formula & system & method & remark & result \\
\hline
amorphous phase of ZnSnO$_3$ & reaction Zn-O + H2O → Zn-OH + H-O of one molecule with one Zn-O bond, single site picked for low TS energy, d(Zn–O) = 2 Å, attacked Zn coordination 4 O, leaving O coordination 2 Zn + 1 Sn, angles to the bond at that O = 97°, 125° & transition-state theory on r²SCAN+rVV10 & not checked against measurements; a learned potential made the glass; other bonds change too; the search is unsure in glasses with a metal; includes the molecule's move from another atom, where it may react more easily; no tunnelling or back reaction & log₁₀ k (k in s⁻¹, from the reactant complex, 400 °C) 9.4; log₁₀ k (k in s⁻¹, from the reactant complex, 900 °C) 10.8 \\
F⁻-induced scission of the Ge–O bond of GeF$_3$-OSi(OH)$_3$ (a model cluster for Ge silicate) in water & associative pathway, 3 additional explicit waters, etchant concentration 1 mol/L & PBE0-D3(BJ)/SMD//B3LYP-D4 & this method missed its lab check & Gibbs free energy barrier at 25 °C (largest rise from the reactants or any preceding minimum) 35.1 kJ mol⁻¹; log10 of the Eyring rate constant per bond (s⁻¹) at 25 °C and 1 M etchant 6.7 \\